When ScCoCuSi2 in No. 119 is calculated with r2SCAN, the absorption of a small sphere in water (400 to 700 nm) is 16 μm²/μm³ and the absorption of a small sphere in water (700 to 1350 nm) is 6.3 μm²/μm³.
We ran r2SCAN on ordered Mg0.5Zn0.5Ru in No. 99 and found that its absorption of a small sphere in water (400 to 700 nm) is 7.7 μm²/μm³ and its absorption of a small sphere in water (700 to 1350 nm) is 1.8 μm²/μm³.
When LaY2GaC in No. 123 is calculated with r2SCAN, the absorption of a small sphere in water (400 to 700 nm) is 16 μm²/μm³ and the absorption of a small sphere in water (700 to 1350 nm) is 4.3 μm²/μm³.
When Fe2CoNi3 in No. 65 is calculated with r2SCAN, the absorption of a small sphere in water (400 to 700 nm) is 12 μm²/μm³ and the absorption of a small sphere in water (700 to 1350 nm) is 5.0 μm²/μm³.
We ran r2SCAN on La5Ru2Bi in I4/mcm and found that its absorption of a small sphere in water (400 to 700 nm) is 14 μm²/μm³ and its absorption of a small sphere in water (700 to 1350 nm) is 6.7 μm²/μm³.
When NaPtF6 in No. 148 is calculated with r2SCAN, the absorption of a small sphere in water (400 to 700 nm) is 11 μm²/μm³ and the absorption of a small sphere in water (700 to 1350 nm) is 0.02 μm²/μm³.
When Sc2SbSe in No. 59 is calculated with r2SCAN, the absorption of a small sphere in water (400 to 700 nm) is 15 μm²/μm³ and the absorption of a small sphere in water (700 to 1350 nm) is 7.9 μm²/μm³.
We ran r2SCAN on KNi2P2 in No. 12 and found that its absorption of a small sphere in water (400 to 700 nm) is 21 μm²/μm³ and its absorption of a small sphere in water (700 to 1350 nm) is 5.4 μm²/μm³.
We ran r2SCAN on MgRu2Sb2 in No. 139 and found that its absorption of a small sphere in water (400 to 700 nm) is 15 μm²/μm³ and its absorption of a small sphere in water (700 to 1350 nm) is 6.2 μm²/μm³.
We ran r2SCAN on cubic Laves phase ZrIr2 and found that its absorption of a small sphere in water (400 to 700 nm) is 8.9 μm²/μm³ and its absorption of a small sphere in water (700 to 1350 nm) is 2.9 μm²/μm³.
We ran r²SCAN+rVV10 on BaZnBi2 in No. 129 and found that its absorption of a small sphere in water (400 to 700 nm) is 10 μm²/μm³ and its absorption of a small sphere in water (700 to 1350 nm) is 9.5 μm²/μm³.
We ran r2SCAN on Mg5In2 in No. 63 and found that its absorption of a small sphere in water (400 to 700 nm) is 6.2 μm²/μm³ and its absorption of a small sphere in water (700 to 1350 nm) is 2.0 μm²/μm³.